First-principles data

Formula	Space group	System	Theory	Result
tetragonal Zn2AlSiPSe4	I-4, tetragonal	-	r²SCAN	calculated band gap 2.05 eV
triclinic Cs11Sb3O13	P1, triclinic	oxygen interstitial (O_i)	r²SCAN	binding energy of one added O atom 1.34 eV; volume that one added O atom takes up -9.7 Å³; change of the cell's net moment with one O atom added 0.00 μB